[LDA on PBEsol geometries] HfN (hafnium nitride) (Fm3̄m), random substitution of hafnium by ruthenium, 6% of Hf sites, equivalent to 2.9 per 100 total lattice sites (remark: many defects may have changed form on relaxing): density of states at the Fermi level = 0.30 states/(eV atom)
[r2SCAN+rVV10] W(NtBu)2(NMe2)2 adsorbed on Ge(100)-(2×1), with one OH and one H on each dimer, and every OH on the same side of the row, coverage 0.39 per nm², intact (remark: not checked against measurements): adsorption energy (negative if bound) = -0.94 eV
[LAK on r2SCAN geometries] amorphous gallium-zinc oxide (2:1 Ga:Zn), Zn atom (neighbours O at 1.99, 2.02 and 2.04 Å; H at 1.71 Å; nearest metal Zn at 2.90 Å; 1.71 Å from the defect) at an O vacancy with one H 3.0 Å away (charge 0; as H on metal; the missing O was bonded to 2 Ga and 2 Zn; the metals nearest to the vacant site are Ga at 1.9 Å, Zn at 2.1 Å, Ga at 2.1 Å, Zn at 3.2 Å and Ga at 3.2 Å) (remark: a learned potential made the glass; this form is never the stable one in HSE06): s-projected atomic spin population (PAW sphere) = 0.010 electrons, α minus β p-electron population in the atom's PAW sphere = 0.011 electrons, spin-up minus spin-down d occupation in the atom's PAW sphere = 0.005 electrons
[ωB97M-V//ωB97X-D3(BJ)] gas-phase dissociation Sc(NH2)(OEt)2⁺ → Sc(OEt)2 + NH2⁺ (remark: not checked against measurements): energy of dissociation at 0 K = 7.15 eV
[PBEsol (partly with r2SCAN force constants) + T-matrix and Boltzmann transport] wurtzite AlN (P63mc), interstitial Co, charge -1, no free-carrier scattering, 1e20 defects/cm³, averaged over directions (remark: the same calculation in r2SCAN missed its lab check on dopants that give free carriers; the defect's scattering is probably a little low; from a small supercell, whose images affect the defect strongly): LTC at 300 K with the defect modelled as massless and altering only the interatomic force constants = 176 W/(m·K)
[RPBE//rev-vdW-DF2] the reaction Ir(MeCp)(cod)* → Ir(cod)* + (MeCp)* on Ir(211) precovered with 7.7 NH per nm², 1.82 nm² cell, cod: 1,5-cyclooctadiene (remark: it binds differently on the clean surface): TS energy shift, covered minus clean surface, gas-referenced = 4.91 eV
[ωB97M-V//r2SCAN+rVV10] (110)-oriented rutile TiO₂ whose fluorinated surface holds 5.2 terminal and 5.2 bridging F ligands per square nanometre, etch step *TiF2 + *O + HF(g) + H2O(g) → *TiF2-F + *O-H + H2O(g) (HF splitting its H-F bond over TiF2 and O, with H2O as the proton's relay), initial bonds (Å) of one Ti at the site: O 1.86, O 1.90, O 1.90, O 2.02, F 1.97, F 1.97, cell area (nm²): 1.15 (remark: not checked against measurements; a better way to the gas may need less; sensitive to the slab's thickness; the product is barely a minimum; the surface is metastable, as it has a lower form): reaction energy of the product desorption step = 0.58 eV
[HSE06 ΔSCF] HfO₂/SiO₂/(110) Si heterostructure, O atom (bonded to 1 Si at 1.64 Å and 2 Hf at 2.14 to 2.20 Å; 2.4 Å from the defect's centre; 0.6 Å into the amorphous SiO2 from the SiO2/HfO2 interface nearest the channel's upper face) at an O vacancy (charge 0; 1.5 Å into the amorphous HfO2 from the SiO2/HfO2 interface nearest the channel's upper face) in a stack (remark: atoms' shifts narrowly missed their lab check; one small model of the interface): change in the same atom's O 1s binding energy on introducing the defect = 0.30 eV